{"compound": "CsCuZrSe₃", "space_group": "Cmcm", "system": "neutral cesium vacancy, 36-atom cell, chemical potentials of the pure elements", "method": "DFT (r2SCAN)", "ΔE_f [eV]": 2.81}
{"compound": "Zn₂Mo₃O₈", "space_group": "P6₃mc", "system": "vanadium substitutional on zinc (4-fold site), 1 out of 4", "method": "PBEsol+SOC", "remark": "doubtful: the moment doesn't fit the electron count, so bands are partly filled on this k-mesh", "total magnetization of the cell [μB]": 1.751, "largest on-site spin moment [μB]": 1.504, "maximum on-site orbital magnetic moment (absolute value) [μB]": 0.035}
{"compound": "Zr₂Sn₃Se₁₀", "space_group": "C2/m", "system": "two-dimensional structure, 2L", "method": "r²SCAN+D3(BJ)", "EA [eV]": 5.32}
{"compound": "Ca₄Ag₃AuPb₈", "space_group": "I4̄2m", "method": "DFT (r2SCAN)", "calculated electronic band gap [eV]": 0.00}